Computed values

[r2SCAN+rVV10] a-SiBCN containing 8 at.% H (Si28B24N54C8H10 cell), reaction B-C + HF → B-F + H-C of one molecule with one B-C bond, at one 1.59 Å bond picked for a low transition state, with the attacked B bonded to 2 N and 1 C, and the leaving C to 3 B and 1 Si at angles of 99°, 116° and 126° to the bond, in the product (remark: the glass is a bond-switching model): distance from the attacked B to the leaving C = 2.81 Å, distance from the attacked B to the molecule's F = 1.38 Å, distance from the molecule's F to the transferred H = 1.89 Å, distance from the leaving C to the transferred H = 1.07 Å